DFT results

We ran RPBE on the Σ5 (210)[001] symmetric tilt grain boundary in CsCl-type NiAl (loading along the GB normal at 0 K, no Poisson relaxation, 88-site bicrystal cell, narrowest dimension 5.7 Å, GB separation 14 Å, cutoff 450 eV, strain from clean bicrystal length L$_{0}$, σ > 0 in tension) and found that its normal stress at 0% elongation is 0.1 GPa, its normal stress at 3% elongation is 6.1 GPa, its normal stress at 6% elongation is 10.1 GPa, its normal stress at 9% elongation is 13.3 GPa, its normal stress at 12% elongation is 15.7 GPa and its normal stress at 13.5% elongation is 16.4 GPa.
We ran RPBE on the Σ51 (117)[1-10] symmetric tilt grain boundary in fcc Cu (pulled along its normal at 0 K with the lateral lattice held, 48-site bicrystal 2.5 Å across at its narrowest with boundaries 12 Å apart, 450 eV cutoff, strain counted from the clean bicrystal's length, tension positive) and found that its normal stress at 0% elongation is -0.4 GPa, its normal stress at 3% elongation is 3.7 GPa, its normal stress at 6% elongation is 7.2 GPa, its normal stress at 9% elongation is 10.1 GPa, its normal stress at 12% elongation is 12.5 GPa and its normal stress at 15% elongation is 12.7 GPa.
We ran r2SCAN on the (112)[1-10] symmetric tilt grain boundary in C11b MoSi2 (loading along the GB normal at 0 K, no Poisson relaxation, 42-site bicrystal cell, narrowest dimension 4.5 Å, GB separation 14 Å, cutoff 450 eV, strain from clean bicrystal length L$_{0}$, σ > 0 in tension) and found that its normal stress at 0% elongation is 0.0 GPa, its normal stress at 3% elongation is 11.0 GPa, its normal stress at 6% elongation is 19.0 GPa, its normal stress at 9% elongation is 23.5 GPa and its normal stress at 9.75% elongation is 23.2 GPa.